DFT results

SrW₂O₆ in C2/m, no. 12 was studied in r²SCAN+U, where its pressure derivative of the band gap equals -14.3 meV/GPa, its calculated band gap volume deformation potential equals 1.24 eV, its calculated derivative of the smallest direct gap with respect to ln V equals 1.15 eV, its relative change in magnetic moment per unit volumetric strain, (dM/M)/(dV/V) equals 0.11 and its bulk modulus −V(∂P/∂V) equals 86.3 GPa.